{"formula": "CaMgO4", "sg": "P-1", "case": "58% unlike-species pairs, P-1 ordering", "xc": "TM", "remark": "doubtful: it includes the strain energy of another functional's geometry", "total-energy difference E − E(ordered P21/c) [meV atom⁻¹]": 16.25}